At the PET-MAD-S 1.6 (machine-learned potential) level, the (11-20) surface of Sr2BiI (R-3m) (7.3 Å film) shows a surface energy of 0.61 J/m2.